Calculations on Zr2O2TeS (space group P4mm) with r2SCAN meta-GGA yield a calculated bandgap of 0.80 eV.
With HSE06 hybrid DFT, we obtain for AlGeTe3 (space group P-31m, no. 162) a calculated bandgap of 1.71 eV.
With r2SCAN meta-GGA, we obtain for Sc2B2O5F2 (space group Cmmm) a calculated bandgap of 4.01 eV.
With HSE06 hybrid DFT, we obtain for 2H-WSe2 a calculated bandgap of 1.45 eV. As measured, it has a band gap of 1.2 eV (layer-type).